Y₂MnSnO₆ (R3)
functional: r2SCAN+U
yttrium 4d occupation number per atom: 1.2
occupied Y 4d band center relative to the valence band maximum: -3.77 eV
manganese 3d occupation number per atom: 5.2
occupied Mn 3d band center relative to the valence band maximum: -2.31 eV
tin 5s occupation number per atom: 0.6
occupied Sn 5s band center relative to the valence band maximum: -7.36 eV

BaMn₂(PO₄)₂ (R3̄)
functional: r2SCAN+U shifted to the HSE06 gap
static index of refraction (electronic only): 1.73
electronic dielectric constant: 3.00
n at 589 nm: 1.75
long-wavelength Δn: 0.010
refractive-index anisotropy at 589 nm: 0.010
Abbe's number: 60